Calculated properties

wurtzite GaN (P63mc), S on N's site next to interstitial H, net spin 1 μB at charge +1 and 0 μB at charge 0, in a metastable form at charge +1 / HSE06 + one-dimensional multiphonon theory (remark: one charge is never the lowest (negative U); the pair isn't bound at some charges; other routes probably dominate; such values missed their lab check badly, and real capture can be far faster) / direct multiphonon electron capture cross-section at room temperature, charge state +1: 9.8e-15 cm² / direct multiphonon electron capture cross-section at 150 K, charge state +1: 7.9e-15 cm² / direct multiphonon electron capture cross-section at 450 K, charge state +1: 1.4e-14 cm² / direct multiphonon rate coefficient for electron capture at room temperature into the defect with initial charge q = +1: 2.6e-07 cm³/s / apparent activation energy for thermally activated electron capture, from σn(T) near 300 K, capture at charge +1: 0.02 eV
wurtzite AlN (P63mc), interstitial O, net spin 1 μB at charge -1 and 0 μB at charge -2, in a metastable form at charge -1 / r2SCAN + one-dimensional multiphonon theory with HSE06 coupling (remark: one charge is never the lowest (negative U); such values missed their lab check badly, and real capture can be far faster) / direct multiphonon electron capture cross-section at room temperature, charge state -1: 1.2e-21 cm²
α-aluminium oxide (R-3c), substitutional rhenium on the aluminum site, net magnetization 2 μB (q = +2), 3 μB (q = +1) / HISS + one-dimensional multiphonon theory with HSE06 coupling (remark: depends on where the coupling is taken; such values missed their lab check badly, and real capture can be far faster) / direct non-radiative multiphonon capture cross-section for holes at room temperature, defect initially in charge state +1: 2.6e-21 cm²
zinc-blende gallium(III) arsenide (F-43m), vacancy–selenium defect pair (V(As)–Se(As)), net magnetization 0 μB (q = +2), 1 μB (q = +1) / HSE06 + one-dimensional multiphonon theory (remark: one charge is never the lowest (negative U); the pair isn't bound at some charges; the carrier changes its orbital on the way; one vibration describes it poorly; from an extrapolated curve; other routes probably dominate; such values missed their lab check badly, and real capture can be far faster) / direct multiphonon electron capture cross-section at room temperature, charge state +2: 4.3e-15 cm² / direct multiphonon electron capture cross-section at 150 K, charge state +2: 5.3e-15 cm² / direct multiphonon electron capture cross-section at 450 K, charge state +2: 3.2e-15 cm² / direct multiphonon rate coefficient for electron capture at room temperature into the defect with initial charge q = +2: 2e-07 cm³/s / apparent activation energy for thermally activated electron capture, from σn(T) near 300 K, capture at charge +2: -0.01 eV
4H-silicon carbide, pair made of substitutional vanadium on the silicon site and substitutional arsenic on the silicon site, on a hexagonal Si lattice site and a quasi-cubic Si lattice site, respectively, total spin moment 1 μB in the +1 charge state and 2 μB in the 0 charge state / HSE06 + one-dimensional multiphonon theory (remark: from an extrapolated curve; other routes probably dominate; such values missed their lab check badly, and real capture can be far faster) / direct non-radiative multiphonon capture cross-section for holes at room temperature, defect initially in charge state 0: 6.1e-21 cm² / direct non-radiative multiphonon capture cross-section for holes at 150 K, defect initially in charge state 0: 5.9e-21 cm² / direct non-radiative multiphonon capture cross-section for holes at 450 K, defect initially in charge state 0: 1.1e-20 cm² / hole trapping coefficient at room temperature via direct multiphonon emission, trap charge state 0 prior to capture: 5.6e-14 cm³/s / activation energy of the hole capture cross section near 300 K for charge state 0: 0.02 eV
IGZO (P2/m), nitrogen–lithium defect pair (N(O)–Li(Zn)), ordered-cation cell, O site, neighbours 2 Ga + 2 Zn, d_avg = 2.03 Å, M = 1 μB (q = +3), M = 2 μB (q = +2), metastable at q = +3 / DD-r2SCAN + one-dimensional multiphonon theory with HSE06 coupling (remark: it has rearranged away from the named sites; one charge is never the lowest (negative U); the repulsion is overstated; such values missed their lab check badly, and real capture can be far faster) / direct non-radiative multiphonon capture cross-section for holes at room temperature, defect initially in charge state +2: 1.9e-24 cm²
beta-silicon nitride, germanium–germanium defect pair (Ge(Si)–Ge(Si)), net magnetization 0 μB (q = 0), 1 μB (q = -1) / HISS + one-dimensional multiphonon theory with HSE06 coupling (remark: one charge is never the lowest (negative U); the pair isn't bound at some charges; the carrier changes its orbital on the way; from an extrapolated curve; such values missed their lab check badly, and real capture can be far faster) / direct multiphonon electron capture cross-section at room temperature, charge state 0: 9.7e-18 cm²
beta-gallia (C2/m), substitutional cadmium on the gallium site, at the Ga site with 6 O neighbors (average distance 2.00 Å), spin moment 1 μB in the 0 charge state and 0 μB in the -1 charge state / r2SCAN + one-dimensional multiphonon theory with HSE06 coupling (remark: the host also self-traps holes; from an extrapolated curve; near or past the s-wave limit, so it only shows fast capture; such values missed their lab check badly, and real capture can be far faster) / direct non-radiative multiphonon capture cross-section for holes at room temperature, defect initially in charge state -1: 6.9e-13 cm²
ZnTe (F-43m), interstitial H, net spin 0 μB at charge +1 and 1 μB at charge 0 / HSE06 + one-dimensional multiphonon theory (remark: one charge is never the lowest (negative U); other routes probably dominate; such values missed their lab check badly, and real capture can be far faster) / direct non-radiative multiphonon capture cross-section for holes at room temperature, defect initially in charge state 0: 6.8e-24 cm² / direct non-radiative multiphonon capture cross-section for holes at 450 K, defect initially in charge state 0: 3.6e-22 cm² / hole trapping coefficient at room temperature via direct multiphonon emission, trap charge state 0 prior to capture: 9.3e-17 cm³/s / activation energy of the hole capture cross section near 300 K for charge state 0: 0.26 eV
wurtzite ZnO (P63mc), Ga on Zn's site next to a vacancy of O, net spin 1 μB at charge +2 and 0 μB at charge +1 / HSE06 + one-dimensional multiphonon theory (remark: one charge is never the lowest (negative U); the pair isn't bound at some charges; such values missed their lab check badly, and real capture can be far faster) / direct non-radiative multiphonon capture cross-section for holes at room temperature, defect initially in charge state +1: 1.9e-19 cm² / direct non-radiative multiphonon capture cross-section for holes at 150 K, defect initially in charge state +1: 2.4e-20 cm² / direct non-radiative multiphonon capture cross-section for holes at 450 K, defect initially in charge state +1: 4.7e-19 cm² / hole trapping coefficient at room temperature via direct multiphonon emission, trap charge state +1 prior to capture: 1.7e-12 cm³/s / activation energy of the hole capture cross section near 300 K for charge state +1: 0.06 eV
diamond-cubic germanium, indium–indium defect pair (In(Ge)–In(Ge)), net magnetization 0 μB (q = 0), 1 μB (q = -1) / HSE06 + one-dimensional multiphonon theory (remark: the pair isn't bound at some charges; from an extrapolated curve; other routes probably dominate; such values missed their lab check badly, and real capture can be far faster) / direct multiphonon electron capture cross-section at room temperature, charge state 0: 1.9e-17 cm² / direct multiphonon electron capture cross-section at 150 K, charge state 0: 8.1e-19 cm² / direct multiphonon electron capture cross-section at 450 K, charge state 0: 6.5e-17 cm² / direct multiphonon rate coefficient for electron capture at room temperature into the defect with initial charge q = 0: 4.8e-10 cm³/s / apparent activation energy for thermally activated electron capture, from σn(T) near 300 K, capture at charge 0: 0.10 eV
h-boron nitride (P63/mmc), substitutional carbon on the nitrogen site, net magnetization 1 μB (q = 0), 0 μB (q = -1) / r2SCAN + one-dimensional multiphonon theory with HSE06 coupling (remark: from an extrapolated curve; other routes probably dominate; such values missed their lab check badly, and real capture can be far faster) / direct non-radiative multiphonon capture cross-section for holes at room temperature, defect initially in charge state -1: 3.1e-18 cm²
m-zirconium oxide, substitutional nitrogen on the oxygen site, O site, CN = 3 (Zr), d_avg = 2.09 Å, M = 1 μB (q = +2), 0 μB (q = +1), metastable at q = +2 / r2SCAN + one-dimensional multiphonon theory with HSE06 coupling (remark: one charge is never the lowest (negative U); other routes probably dominate; such values missed their lab check badly, and real capture can be far faster) / direct multiphonon electron capture cross-section at room temperature, charge state +2: 6e-22 cm²
quartz (silicon dioxide) (P3221), vacancy–aluminum defect pair (V(O)–Al(Si)), net magnetization 1 μB (q = 0), 0 μB (q = -1) / HSE06 + one-dimensional multiphonon theory (remark: one charge is never the lowest (negative U); other routes probably dominate; depends on where the coupling is taken; such values missed their lab check badly, and real capture can be far faster) / direct non-radiative multiphonon capture cross-section for holes at room temperature, defect initially in charge state -1: 1.6e-18 cm² / direct non-radiative multiphonon capture cross-section for holes at 150 K, defect initially in charge state -1: 1.6e-18 cm² / direct non-radiative multiphonon capture cross-section for holes at 450 K, defect initially in charge state -1: 2.8e-18 cm² / hole trapping coefficient at room temperature via direct multiphonon emission, trap charge state -1 prior to capture: 9e-12 cm³/s / activation energy of the hole capture cross section near 300 K for charge state -1: 0.02 eV
zinc-blende ZnSe (F-43m), vacancy of Se, net spin 0 μB at charge +2 and 1 μB at charge +1 / HSE06 + one-dimensional multiphonon theory (remark: one charge is never the lowest (negative U); one vibration describes it poorly; such values missed their lab check badly, and real capture can be far faster) / direct non-radiative multiphonon capture cross-section for holes at room temperature, defect initially in charge state +1: 5e-20 cm² / direct non-radiative multiphonon capture cross-section for holes at 150 K, defect initially in charge state +1: 1.3e-22 cm² / direct non-radiative multiphonon capture cross-section for holes at 450 K, defect initially in charge state +1: 5e-19 cm² / hole trapping coefficient at room temperature via direct multiphonon emission, trap charge state +1 prior to capture: 6e-13 cm³/s / activation energy of the hole capture cross section near 300 K for charge state +1: 0.17 eV
rutile TiO2 (P42/mnm), Tc on Ti's site, net spin 2 μB at charge -1 and 3 μB at charge -2 / HISS + one-dimensional multiphonon theory with HSE06 coupling (remark: a lower electronic state was found; depends on the cell's size; from an extrapolated curve; such values missed their lab check badly, and real capture can be far faster) / direct multiphonon electron capture cross-section at room temperature, charge state -1: 1.4e-15 cm²
diamond cubic silicon (Fd-3m), gallium–aluminum defect pair (Ga(Si)–Al(Si)), net magnetization 0 μB (q = 0), 1 μB (q = -1) / r2SCAN + one-dimensional multiphonon theory with HSE06 coupling (remark: such values missed their lab check badly, and real capture can be far faster) / direct multiphonon electron capture cross-section at room temperature, charge state 0: 1.3e-17 cm²
antiferrodistortive strontium titanium oxide, substitutional aluminum on the titanium site, net magnetization 1 μB (q = 0), 0 μB (q = -1) / HISS + one-dimensional multiphonon theory with HSE06 coupling (remark: one charge is never the lowest (negative U); depends on the cell's size; may include a distortion of the host itself; such values missed their lab check badly, and real capture can be far faster) / direct multiphonon electron capture cross-section at room temperature, charge state 0: 8.2e-23 cm²
cassiterite (stannic oxide), substitutional carbon on the oxygen site, net magnetization 1 μB (q = +3), 0 μB (q = +2) / DD-r2SCAN + one-dimensional multiphonon theory with HSE06 coupling (remark: it has rearranged away from the named sites; the same atoms are lower as another defect; the carrier changes its orbital on the way; one vibration describes it poorly; from an extrapolated curve; other routes probably dominate; such values missed their lab check badly, and real capture can be far faster) / direct multiphonon electron capture cross-section at room temperature, charge state +3: 3.8e-15 cm²
cubic yttrium(III) oxide (Ia-3), substitutional antimony on the yttrium site, at the Y site with 6 O neighbors (average distance 2.28 Å), spin moment 1 μB in the +1 charge state and 0 μB in the 0 charge state / r2SCAN + one-dimensional multiphonon theory with HSE06 coupling (remark: one charge is never the lowest (negative U); other routes probably dominate; such values missed their lab check badly, and real capture can be far faster) / direct multiphonon electron capture cross-section at room temperature, charge state +1: 3.7e-17 cm²
zinc-blende GaSb (F-43m), O on Sb's site, net spin 1 μB at charge 0 and 0 μB at charge -1, in a metastable form at charge -1 / HISS + one-dimensional multiphonon theory with HSE06 coupling (remark: one charge is never the lowest (negative U); from an extrapolated curve; such values missed their lab check badly, and real capture can be far faster) / direct non-radiative multiphonon capture cross-section for holes at room temperature, defect initially in charge state -1: 2e-15 cm²
ordered Hf0.5Zr0.5O2 (Pc), vacancy–vacancy defect pair (V(O)–V(O)), on the O site with 2 Hf + 2 Zr neighbours at a mean 2.19 Å and the O site with 2 Hf + 2 Zr neighbours at a mean 2.19 Å, net spin 1 μB at charge -1 and 0 μB at charge -2, metastable configuration at charge -2 / r2SCAN + one-dimensional multiphonon theory with HSE06 coupling (remark: one charge is never the lowest (negative U); such values missed their lab check badly, and real capture can be far faster) / direct multiphonon electron capture cross-section at room temperature, charge state -1: 2.8e-18 cm²
sinoite (disilicon dinitride oxide), substitutional germanium on the silicon site, net magnetization 0 μB (q = 0), 1 μB (q = -1) / r2SCAN + one-dimensional multiphonon theory with HSE06 coupling (remark: one charge is never the lowest (negative U); from an extrapolated curve; such values missed their lab check badly, and real capture can be far faster) / direct multiphonon electron capture cross-section at room temperature, charge state 0: 5.8e-19 cm²
cubic indium sesquioxide, substitutional bromine on the oxygen site, net magnetization 1 μB (q = +2), 0 μB (q = +1) / DD-r2SCAN + one-dimensional multiphonon theory with HSE06 coupling (remark: the host also self-traps holes; from an extrapolated curve; the repulsion is overstated; such values missed their lab check badly, and real capture can be far faster) / direct non-radiative multiphonon capture cross-section for holes at room temperature, defect initially in charge state +1: 6.5e-21 cm²